Calculated properties

compound & symmetry & method & result \\
\hline
ZrNb$_{6}$N$_{7}$ & R$\bar{3}$m & PET-OMat-S (machine-learned potential) & bulk modulus 262 GPa \\
In$_{4}$PAs$_{2}$Sb & I$\bar{4}$2m & GGA-PBEsol & energy of formation -0.2 eV per atom \\